DFT results

Formula; Space group; Case; Theory; Remark; M_tot per cell [μB]; max. atomic spin moment m_s [μB]
BiSO; I4/mmm; neutral V_{Bi}, 30-atom cell; r2SCAN+D3(BJ); doubtful: the moment doesn't fit the electron count, so bands are partly filled on this k-mesh; 2.704; 0.203